Compound  Symmetry  Functional  Result
CuSeF  Pmn21, orthorhombic  r2SCAN  N_3d(E_F) of Cu in states/(eV·Cu atom) 0.33; N_4p(E_F) of Se in states/(eV·Se atom) 0.45; N_2p(E_F) of F in states/(eV·F atom) 0.061
NpBr2Cl3  Imm2, orthorhombic  r2SCAN+rVV10  total magnetic moment per atom 0.00 μB/atom